| formula | symmetry | system | theory | phonon thermal conductivity [W/(m·K)] | lattice contribution to thermal conductivity in the isotopically pure limit [W/(m·K)] | phonon thermal conductivity for a grain size of 100 nm [W/(m·K)] | thermal diffusivity of the lattice [mm²/s] | CV per unit volume [MJ/(m³ K)] | heat-capacity-weighted anharmonic linewidth (% of frequency) |
|---|---|---|---|---|---|---|---|---|---|
| tetragonal NaLiS | P4/nmm, No. 129 | at a temperature of 600 K | r2SCAN | 2.0 | 2.0 | 1.8 | 0.87 | 2.30 | 7.1 |